1. Mn2PdPt9 (space group #123): r2SCAN distance between the nearest manganese and platinum atoms 2.74 Å, shortest Pt–Pt distance 2.76 Å, distance between the nearest palladium and platinum atoms 2.77 Å
2. LiH (space group Fm-3m): r²SCAN + SOC spin splitting of the valence band 0.00 meV, coefficient α of the SOC-induced valence-band spin splitting 0.00 eV Å, conduction-band spin splitting 0.00 meV, spin-splitting coefficient α for conduction electrons 0.00 eV Å